Calculated properties

* La2PdAs2 (P63/mmc): rMGGAC density of states within about 0.2 eV of the Fermi level 0.198 states/eV per atom